| Formula | Space group | System | Method | Density [g/cc] | ⟨d_NN⟩ [angstrom] | a [angstrom] | Cell parameter along the c axis [angstrom] | Average distance from S to its 4 nearest neighbors [angstrom] | Average distance from Se to its 4 nearest neighbors [angstrom] |
|---|---|---|---|---|---|---|---|---|---|
| ZnMnSeS | No. 156 | (2,2) superlattice | GGA-PBE | 4.176 | 2.429 | 4.011 | 13.20 | 2.414 | 2.516 |